| formula | space group | system | theory | remark | binding energy Eb between the vacancy and the B interstitial (zero-point vibrations omitted, positive if binding is favourable) [eV] | Eb(B–vacancy) for interstitial B (positive = bound, incl. r²SCAN ZPE) [eV] |
|---|---|---|---|---|---|---|
| TaN | P-62m, #189 | one B atom captured by the N monovacancy, B adjacent to 5 Ta | r2SCAN+rVV10 on rescaled r2SCAN geometries | not checked against measurements | 4.76 | 4.76 |